Computed values

HSE06 with spin-orbit coupling, on the junction's k-mesh gives Ca2VN3 in C2/c a computed band gap of the junction's crystal, with spin-orbit coupling of 2.74 eV.